DFT results

formula & system & functional & remark & result \\
\hline
indium zinc oxide (amorphous, 1 In per 3 Zn) & Zn atom (bonded to 3 O and 1 H; to 4 O without the defect; 1.76 Å from the defect) at interstitial H (charge -1; as H on metal; nearest metals Zn at 1.7 Å, Zn at 1.8 Å, In at 2.7 Å, Zn at 2.7 Å and Zn at 2.9 Å) & LAK on r2SCAN geometries & such values missed their lab check; a learned potential made the glass; usually not the lowest form at this charge & ⁶⁷Zn C_Q 19.3 MHz \\
gallium zinc oxide (amorphous, 5 Ga per 1 Zn) & Zn atom (bonded to 4 O; 3.85 Å from the defect) at interstitial H (charge -1; as a hydroxyl; nearest metals Zn at 2.4 Å, Ga at 2.4 Å, Ga at 2.9 Å, Ga at 3.1 Å and Ga at 3.6 Å) & LAK on r2SCAN geometries & such values missed their lab check; a learned potential made the glass; metals trap two of the electrons, and in HSE06 such forms are almost never as stable as charge +1; includes a lasting rearrangement of the glass & ⁶⁷Zn C_Q -20.2 MHz \\
amorphous oxide with a metal composition of In:Ga:Zn = 4:2:3 & Zn atom (with a share of the trapped electrons; neighbours O at 1.95, 1.98 and 2.13 Å; nearest metal In at 2.72 Å; 1.77 Å from the defect) at an O vacancy (charge 0; the missing O was bonded to 3 In and 1 Zn; nearest metals Zn at 1.8 Å, In at 2.1 Å, In at 2.6 Å, In at 2.7 Å and Ga at 3.1 Å) & r²SCAN & such values missed their lab check; a learned potential made the glass & ⁶⁷Zn C_Q 17.6 MHz; asymmetry η$_{Q}$ of the quadrupole coupling tensor 0.69 \\
a-InGaZnO$_{4}$ (cooling rate 3 K/ps) & Zn atom (bonded to 4 O; 3.05 Å from the defect) at interstitial H (charge +1; as a hydroxyl; nearest metals Zn at 2.3 Å, In at 2.7 Å, In at 2.7 Å, In at 2.8 Å and Zn at 3.0 Å) & r²SCAN & such values missed their lab check; a learned potential made the glass & ⁶⁷Zn C_Q 28.4 MHz; asymmetry η$_{Q}$ of the quadrupole coupling tensor 0.41 \\
amorphous oxide with a metal composition of In:Ga:Zn = 3:1:2 & Zn atom (bonded to 4 O at 1.93 to 2.12 Å), no defects, quench #2 & LAK on r2SCAN geometries & such values missed their lab check; a learned potential made the glass; the sign means little, as η is near 1 & ⁶⁷Zn C_Q 20.2 MHz \\
gallium zinc oxide (amorphous, 1 Ga per 5 Zn) & Zn atom (bonded to 4 O; 2.79 Å from the defect) at interstitial H (charge -1; as H on metal; nearest metals Ga at 1.6 Å, Zn at 2.0 Å, Zn at 2.8 Å, Zn at 2.9 Å and Zn at 3.1 Å) & LAK on r2SCAN geometries & such values missed their lab check; a learned potential made the glass; usually not the lowest form at this charge; includes a lasting rearrangement of the glass & ⁶⁷Zn C_Q -7.7 MHz \\
amorphous oxide with a metal composition of In:Ga:Zn = 4:1:1 & Zn atom (bonded to 5 O at 1.97 to 2.28 Å), no defects, quench #4 & r2SCAN with semicore states & such values missed their lab check; a learned potential made the glass & ⁶⁷Zn C_Q -18.1 MHz \\
gallium zinc oxide (amorphous, 1 Ga per 2 Zn) & Zn atom (bonded to 4 O at 1.88 to 2.04 Å), no defects, quench #2 & LAK on r2SCAN geometries & such values missed their lab check; a learned potential made the glass & ⁶⁷Zn C_Q 31.0 MHz \\
amorphous In-Ga-Zn oxide (In:Ga:Zn = 5:1:6) & Zn atom (bonded to 4 O; 3.81 Å from the defect) at an O vacancy holding one H (charge -1; as H on metal; the missing O was bonded to 4 In; nearest metals In at 1.7 Å, In at 2.2 Å, In at 2.3 Å, In at 2.6 Å and In at 3.7 Å) & LAK on r2SCAN geometries & such values missed their lab check; a learned potential made the glass; it may ionize in a larger cell; metals trap two of the electrons, and in HSE06 such forms are almost never as stable as charge +1 & ⁶⁷Zn C_Q -20.0 MHz \\
amorphous In-Ga-Zn oxide (In:Ga:Zn = 2:1:1) & Zn atom (bonded to 5 O; 2.34 Å from the defect) at interstitial H (charge +1; as a hydroxyl; nearest metals Zn at 2.3 Å, Zn at 2.3 Å, In at 2.6 Å, Ga at 2.8 Å and In at 3.0 Å) & r²SCAN & such values missed their lab check; a learned potential made the glass & ⁶⁷Zn C_Q 8.9 MHz; asymmetry η$_{Q}$ of the quadrupole coupling tensor 0.56 \\
amorphous oxide with a metal composition of In:Ga:Zn = 1:1:2 & Zn atom (bonded to 4 O at 1.91 to 2.07 Å), no defects, quench #2 & LAK on r2SCAN geometries & such values missed their lab check; a learned potential made the glass & ⁶⁷Zn C_Q 21.6 MHz \\
amorphous In-Ga-Zn oxide (In:Ga:Zn = 1:3:6) & Zn atom (bonded to 4 O at 1.92 to 2.00 Å), defect-free, quenched sample 4 & HSE06 on r2SCAN geometries & such values missed their lab check; a learned potential made the glass & ⁶⁷Zn C_Q 14.3 MHz \\
amorphous oxide with a metal composition of In:Ga:Zn = 1:4:1 & Zn atom (bonded to 4 O at 1.86 to 2.01 Å), no defects, quench #1 & LAK on r2SCAN geometries & such values missed their lab check; a learned potential made the glass & ⁶⁷Zn C_Q -22.7 MHz \\
amorphous In-Ga-Zn oxide (In:Ga:Zn = 2:1:2) & Zn atom (bonded to 4 O; 3.85 Å from the defect) at an O vacancy (charge +2; the missing O was bonded to 3 In and 1 Zn; nearest metals In at 2.1 Å, Zn at 2.1 Å, In at 2.3 Å, In at 2.7 Å and In at 3.3 Å) & LAK on r2SCAN geometries & such values missed their lab check; a learned potential made the glass & ⁶⁷Zn C_Q 18.8 MHz \\
amorphous oxide with a metal composition of In:Ga:Zn = 3:1:1 & Zn atom (bonded to 4 O; 2.98 Å from the defect) at interstitial H (charge -1; as H on metal; nearest metals In at 1.9 Å, In at 1.9 Å, Ga at 2.7 Å, Zn at 3.0 Å and Zn at 3.0 Å) & HSE06 on r2SCAN geometries & such values missed their lab check; a learned potential made the glass; usually not the lowest form at this charge; includes a lasting rearrangement of the glass; the sign means little, as η is near 1 & ⁶⁷Zn C_Q -26.4 MHz \\
amorphous Ga-Zn oxide (Ga:Zn = 1:1) & Zn atom (bonded to 4 O; 3.39 Å from the defect) at interstitial H (charge -1; as H on metal; nearest metals Ga at 1.6 Å, Ga at 2.2 Å, Ga at 3.0 Å, Zn at 3.1 Å and Zn at 3.3 Å) & LAK on r2SCAN geometries & such values missed their lab check; a learned potential made the glass; usually not the lowest form at this charge & ⁶⁷Zn C_Q -22.4 MHz \\
amorphous In-Zn oxide (In:Zn = 1:5) & Zn atom (bonded to 4 O; 3.83 Å from the defect) at an O vacancy (charge +2; the missing O was bonded to 4 Zn; nearest metals Zn at 2.1 Å, Zn at 2.5 Å, Zn at 2.6 Å, Zn at 2.7 Å and Zn at 3.7 Å) & LAK on r2SCAN geometries & such values missed their lab check; a learned potential made the glass; includes a lasting rearrangement of the glass & ⁶⁷Zn C_Q -18.3 MHz \\
amorphous oxide with a metal composition of In:Ga:Zn = 1:3:2 & Zn atom (bonded to 4 O at 1.88 to 2.09 Å), no defects, quench #2 & LAK on r2SCAN geometries & such values missed their lab check; a learned potential made the glass; the sign means little, as η is near 1 & ⁶⁷Zn C_Q 24.0 MHz \\